Calculated properties

At the HSE06 level, rhombohedral PbMoB2O6 (space group R-3) shows a theoretical min. direct gap of 1.79 eV.

According to HSE06, monoclinic GaIn7O12 (space group C2/c) has a theoretical min. direct gap of 2.69 eV and a theoretical band gap including spin-orbit coupling of 2.66 eV.

According to GW (G₀W₀@r²SCAN), orthorhombic Ti3Ba4O10 (space group Fmm2) has a theoretical min. direct gap of 4.45 eV, a Z(VBM) of 0.74, a quasiparticle weight at the conduction band minimum of 0.75, a theoretical band gap including spin-orbit coupling of 4.12 eV and a theoretical smallest direct gap including spin–orbit coupling (SOC) of 4.40 eV.

At the r²SCAN+rVV10 level, K5AsS4F2 (space group Amm2) shows a theoretical min. direct gap of 2.33 eV.

According to HSE06, NaLiCoCl4 (space group C2) has a theoretical min. direct gap of 4.55 eV.

At the HSE06 level, Cs2NaLiTe2 (space group Ibam) shows a theoretical min. direct gap of 3.11 eV, a theoretical band gap including spin-orbit coupling of 2.74 eV and a theoretical smallest direct gap including spin–orbit coupling (SOC) of 2.85 eV.

At the HSE06 level, monoclinic C6H10CdCl4N2 (space group P21/c) shows a theoretical min. direct gap of 4.92 eV and a theoretical band gap including spin-orbit coupling of 4.92 eV.

According to HSE06, monoclinic ZnHg2Se3 (space group Cc) has a theoretical min. direct gap of 0.57 eV, a theoretical band gap including spin-orbit coupling of 0.46 eV and a theoretical smallest direct gap including spin–orbit coupling (SOC) of 0.46 eV.

At the HSE06 level, monoclinic UO2Cl2·H2O (space group P21/m) shows a theoretical min. direct gap of 4.27 eV, a theoretical band gap including spin-orbit coupling of 3.86 eV and a theoretical smallest direct gap including spin–orbit coupling (SOC) of 3.87 eV.

According to r²SCAN+rVV10, rhombohedral NbSeI (space group R3m) has a theoretical min. direct gap of 0.82 eV and a theoretical band gap including spin-orbit coupling of 0.51 eV.

According to HSE06, monoclinic TiTlCsSe3 (space group C2/m) has a theoretical min. direct gap of 2.22 eV, a theoretical band gap including spin-orbit coupling of 2.16 eV and a theoretical smallest direct gap including spin–orbit coupling (SOC) of 2.21 eV.

According to HSE06, orthorhombic PaNiLiO4 (space group Imma) has a theoretical min. direct gap of 4.60 eV and a theoretical band gap including spin-orbit coupling of 4.42 eV.

At the GW (G₀W₀@r²SCAN) level, tetragonal WO3 (space group P4/ncc) shows a theoretical min. direct gap of 2.45 eV, a Z(VBM) of 0.72, a quasiparticle weight at the conduction band minimum of 0.79, a theoretical band gap including spin-orbit coupling of 2.40 eV and a theoretical smallest direct gap including spin–orbit coupling (SOC) of 2.40 eV. As measured, WO3 (P21/c) has a smallest direct gap of 3.5 eV (direct optical gap, photoelectrochemical) and a band gap of 2.75 eV.

At the HSE06 level, K4IrO4 (space group C2/m) shows a theoretical min. direct gap of 2.45 eV.

According to r²SCAN+rVV10, monoclinic URbCsSe3 (space group C2/c) has a theoretical min. direct gap of 1.06 eV and a theoretical band gap including spin-orbit coupling of 0.83 eV.

According to HSE06, trigonal SrBaLi2AsP (space group P3m1) has a theoretical min. direct gap of 1.76 eV and a theoretical band gap including spin-orbit coupling of 1.56 eV.

At the HSE06 level, Cd5(AsO4)3Cl (space group P63/m) shows a theoretical min. direct gap of 2.92 eV and a theoretical band gap including spin-orbit coupling of 2.92 eV.

According to HSE06, monoclinic InTlF4 (space group C2/c) has a theoretical min. direct gap of 4.00 eV, a theoretical band gap including spin-orbit coupling of 3.95 eV and a theoretical smallest direct gap including spin–orbit coupling (SOC) of 3.95 eV.

At the HSE06 level, tetragonal PdBF5 (space group P4/n) shows a theoretical min. direct gap of 3.35 eV.

At the HSE06 level, monoclinic CoLi4SiO6 (space group C2) shows a theoretical min. direct gap of 2.78 eV.

At the r2SCAN level, trigonal Zn2NaRb3H8 (space group P-3m1) shows a theoretical min. direct gap of 4.36 eV.

At the HSE06 level, triclinic C15H9F5N2O2 (space group P-1) shows a theoretical min. direct gap of 4.11 eV and a theoretical band gap including spin-orbit coupling of 4.09 eV.

According to HSE06, monoclinic Cr2Na2AsSe6 (space group C2/m) has a theoretical min. direct gap of 0.94 eV.

At the HSE06 level, GdNpCl6 (space group C2) shows a theoretical min. direct gap of 3.65 eV.

At the HSE06 level, CsNaCoBr4 (space group P21/m) shows a theoretical min. direct gap of 4.20 eV.

According to HSE06, Cs3Na3MnCl8 (space group R-3m) has a theoretical min. direct gap of 4.94 eV.

According to HSE06, triclinic NbCuO3Cl (space group P-1) has a theoretical min. direct gap of 3.22 eV.

At the HSE06 level, AuAsP2O8 (space group C2/m) shows a theoretical min. direct gap of 3.19 eV, a theoretical band gap including spin-orbit coupling of 2.75 eV and a theoretical smallest direct gap including spin–orbit coupling (SOC) of 2.87 eV.

At the HSE06 level, triclinic Nb6Sr14O29 (space group P1) shows a theoretical min. direct gap of 4.87 eV and a theoretical band gap including spin-orbit coupling of 4.81 eV.

At the HSE06 level, monoclinic VCrNa2Se4 (space group P2/m) shows a theoretical min. direct gap of 1.05 eV.

At the HSE06 level, monoclinic PuPbK2S4 (space group P2/m) shows a theoretical min. direct gap of 1.22 eV.

According to HSE06, orthorhombic AlCa11P9 (space group Iba2) has a theoretical min. direct gap of 2.38 eV and a theoretical band gap including spin-orbit coupling of 2.19 eV.